Calculated properties

With optB88-vdW//rev-vdW-DF2, we obtain for the reaction Ru(acac)2(CO)2* → Ru(acac)2(CO)* + CO* on Ru(0001) precovered with 1.3 acac per nm² (1.59 nm² cell, acac: acetylacetonate) (remark: the same calculation in rev-vdW-DF2 missed its lab check on clean surfaces' barriers) a forward activation barrier from the adsorbed reactant of 0.41 eV and a TS energy shift, covered minus clean surface, gas-referenced of 0.19 eV.
Calculations on the dissociation of adsorbed MoF into adsorbed Mo and F on Mo(111) with rev-vdW-DF2 (remark: this method missed its lab check) yield a forward activation barrier from the adsorbed reactant of 0.48 eV.
With optB88-vdW//rev-vdW-DF2, we obtain for the dissociation of adsorbed Zn(C2H5)F into adsorbed Zn(C2H5) and F on Rh(111) (remark: the same calculation in rev-vdW-DF2 missed its lab check) a forward activation barrier from the adsorbed reactant of 0.24 eV and a transition-state level on the energy profile, with the gas-phase reactant as zero of -1.13 eV.
Calculations on the reaction AlH(N(CH3)2)2* → AlH(N(CH3)2)* + N(CH3)2* on Al/Ni-terminated NiAl(110) with RPBE//rev-vdW-DF2 yield a forward activation barrier from the adsorbed reactant of 0.97 eV and a transition-state level on the energy profile, with the gas-phase reactant as zero of -0.20 eV.
Calculations on the dissociation of adsorbed CH2 into adsorbed CH and H on Ir(211) with r2SCAN+rVV10//rev-vdW-DF2 (remark: the same calculation in rev-vdW-DF2 missed its lab check) yield a forward activation barrier from the adsorbed reactant of 0.47 eV.
With optB88-vdW//rev-vdW-DF2, we obtain for the reaction Ti(Cp)* → Ti(cyclo[CCHCHCHCH])* + H* on Al-terminated γ-TiAl(110) (remark: the same calculation in rev-vdW-DF2 missed its lab check) a forward activation barrier from the adsorbed reactant of 1.80 eV.
Calculations on CH3N* → CH2N* + H* on N/Ti-terminated TiN(100) with optB88-vdW//rev-vdW-DF2 (remark: the same calculation in rev-vdW-DF2 missed its lab check) yield a forward activation barrier from the adsorbed reactant of 1.00 eV.
Calculations on the reaction CH2CH* → C2H2* + H* on Si-terminated MnP-type RhSi(011) (axes b < a < c) with optB88-vdW//rev-vdW-DF2 (remark: the same calculation in rev-vdW-DF2 missed its lab check) yield a forward activation barrier from the adsorbed reactant of 1.29 eV.
Calculations on Ti(CH3)Cl3* dissociation into Ti(CH3)Cl2* and Cl* on the Si-terminated C49-TiSi2(021) surface (a < c < b) with RPBE//rev-vdW-DF2 (remark: DFT didn't follow the whole path; the reactant is unbound in this method, so this means little) yield a forward activation barrier from the adsorbed reactant of 0.36 eV.
With optB88-vdW//rev-vdW-DF2, we obtain for the reaction Rh(C2H4)2(Cp)* → Rh(C2H4)2* + (Cp)* on Al/Rh-terminated RhAl(110) (remark: the same calculation in rev-vdW-DF2 missed its lab check; the saddle is mainly another motion than the bond's breaking) a forward activation barrier from the adsorbed reactant of 1.11 eV and a transition-state level on the energy profile, with the gas-phase reactant as zero of 0.27 eV.
Calculations on the reaction cyclo[CH2CH2CH2CHCH]* → cyclo[CH2CH2CHCHCH]* + H* on Si-terminated hexagonal MoSi2(10-11) with r2SCAN+rVV10//rev-vdW-DF2 (remark: the same calculation in rev-vdW-DF2 missed its lab check; a much lower path may exist) yield a forward activation barrier from the adsorbed reactant of 1.66 eV and a transition-state level on the energy profile, with the gas-phase reactant as zero of -0.01 eV.
With RPBE//rev-vdW-DF2, we obtain for CH3CHC* dissociation to CH2CHC* and H* on NiSi(010) with mixed Ni/Si termination (indexed with b < a < c) a forward activation barrier from the adsorbed reactant of 1.05 eV.
Calculations on the reaction IrI2* → IrI* + I* on Al/Ir-terminated IrAl(110) with r2SCAN+rVV10//rev-vdW-DF2 (remark: the same calculation in rev-vdW-DF2 missed its lab check) yield a forward activation barrier from the adsorbed reactant of 0.75 eV.
With r2SCAN+rVV10//rev-vdW-DF2, we obtain for the reaction AlH(acac)* → Al(acac)* + H* on Al/Co-terminated CoAl(110) (acac: acetylacetonate) (remark: the same calculation in rev-vdW-DF2 missed its lab check; the slab's lower magnetic state isn't used) a forward activation barrier from the adsorbed reactant of 0.04 eV.
Calculations on the reaction C6H6* → CHCHCHCHCHCH* on Cu(111) with rev-vdW-DF2 (remark: this method missed its lab check) yield a forward activation barrier from the adsorbed reactant of 2.18 eV and a transition-state level on the energy profile, with the gas-phase reactant as zero of 1.61 eV.
With r2SCAN+rVV10//rev-vdW-DF2, we obtain for the dissociation of adsorbed CH2NH into adsorbed CHNH and H on Ni(111) (remark: the same calculation in rev-vdW-DF2 missed its lab check) a forward activation barrier from the adsorbed reactant of 0.29 eV and a transition-state level on the energy profile, with the gas-phase reactant as zero of -1.32 eV.